DFT results

When ZrOsAs in P31m is calculated with r2SCAN meta-GGA, the unit-cell edge length a is 6.574 angstrom and the c lattice constant is 3.977 angstrom. We ran rVV10 on Te(Br) in WCl₃Br in C2/m, monoclinic (1 in 6) and found that its unit-cell edge length a is 12.02 angstrom, its cell length b is 6.748 angstrom, its c lattice constant is 8.041 angstrom, its average distance from the dopant site to its 2 nearest neighbors is 2.759 angstrom and its ΔV_atom/V_atom is 0.662 %. We ran r2SCAN+D3(BJ) on ordered PtS₀.₈SeTe₀.₂ in P3m1, trigonal and found that its computed E_gap (HOMO-LUMO) is 0.000 eV. We ran DFT (PBEsol) on the (001) surface plane of CaAg₃Ga₃ in P2₁/m, monoclinic (8.9 Å film) and found that its work function Φ is 4.18 eV. We ran HSE06 hybrid DFT on Co₅RuNi₆Cu₃ in P31m, trigonal and found that its D(E) averaged from about 0.4 eV below to about 0.4 eV above E_F is 0.305 states/eV per atom, its spin polarization near the Fermi level is -27.39 % and its highest spin magnetic moment among all atomic sites is 2.155 Bohr magnetons. We ran HISS on the (010) surface plane of La₈AgCu₂ in C2/m, monoclinic (7.7 Å film) and found that its computed bandgap energy is 0.00 eV. We ran PET-OMat-S (machine-learned potential) on YScTe in P4/nmm, tetragonal and found that its C44 is 37.56 GPa, its VRH Poisson's ratio is 0.297, its longitudinal sound velocity v_l (polycrystalline) is 4.410 km s⁻¹, its transverse wave speed c_T in a polycrystalline solid is 2.372 km s⁻¹ and its Debye temperature (elastic) is 268.9 K. When the (101) surface plane of Mn₃Co₇ in P4/mmm, tetragonal (7.2 Å film) is calculated with MEAM (force field) (remark: not the ground state), the surface energy per unit area is 1.90 J/m2.